DFT results

ZnInGaO4 in #160, La_In, modeled as ordered, uncharged defect; r²SCAN; La displacement from the ideal lattice site: 0.01 angstrom